YScInGa (F-43m) by HSE06 (remark: doubtful: it includes the strain energy of another functional's geometry) -> heat of formation -0.54 eV per atom
BeGaAlTe4 (I-4, no. 82), (001) biaxial strain, ε = +1.6% by PET-MAD-S 1.6+D3(BJ) (machine-learned potential) (remark: without LO-TO splitting) -> top zone-centre optical mode 438 cm⁻¹